Calculated properties

1. MgYAu4Zn2, (11-20)-cut slab, thickness of about 9 Å, with substitution of the outermost Au by Cu: HSE06 calculated band gap 0.00 eV
2. tetragonal Pt4Cu in #87: MEAM (force field) bulk modulus 248 GPa
3. rhombohedral ordered CaMg1.5Zn0.5 in #166: HSE06 density of states within about 0.4 eV of the Fermi level 0.540 states/eV per atom
4. tetragonal TiVSn in #139: PET-MAD-S 1.6 (machine-learned potential) bulk modulus 111 GPa
5. tetragonal AgRa2ReS2O4 in #139: r2SCAN formation energy -1.68 eV/atom
6. K2SrCd2O4 in C2/m, (010) surface, 7.4 Å film: r2SCAN+D3(BJ)-ATM surface energy 0.78 J/m2
7. monoclinic RbSb (010) in #14, 17.9 Å slab: PBEsol work function 3.00 eV
8. orthorhombic ordered InP0.75Sb0.25 in #25, iron on the indium site (FeIn) (next to 2 P and 2 Sb), 1-in-16 replacement: LDA (remark: doubtful: it includes the strain energy of another functional's geometry) substitution energy 1.71 eV
9. cubic HfVMn4 in #216: PBEsol density of states within about 0.4 eV of the Fermi level 1.431 states/eV per atom, spin polarisation near the Fermi level 7.60 %, largest spin moment on one atom 0.561 μB
10. cubic Mg2Sc6CO in #225, neutral carbon-site vacancy (VC), 40-atom supercell, referenced to the pure elements: HSE06 (remark: doubtful: it includes the strain energy of another functional's geometry) formation energy 2.74 eV
11. Ir2Si in Pnma, (100) surface, 7.9 Å film: HSE06 density of states within about 0.2 eV of the Fermi level 0.414 states/eV per atom
12. hexagonal Ta4AuSiC2 in #187, neutral gold-site vacancy (VAu), 32-atom supercell: HSE06 density of states within about 0.4 eV of the Fermi level 0.357 states/eV per atom
13. tetragonal Sr2Rh3PdGe4 in #115, neutral hydrogen interstitial (H(i)), 30-atom supercell: v2-sregTM density of states within about 0.4 eV of the Fermi level 0.588 states/eV per atom
14. LaY4Al2, (11-20)-cut slab, ~8 Å thick, indexed on the ordered crystal's axes, outermost Al replaced by Ga: HSE12 calculated band gap 0.00 eV
15. orthorhombic Ta3Cu2AuZn6 in #65: HSE12s+SOC density of states within about 0.4 eV of the Fermi level 0.300 states/eV per atom
16. La2Pt2SbP in P3m1: PET-OMat-S (machine-learned potential) lowest optical phonon at the zone centre (negative if imaginary) 54.83 cm⁻¹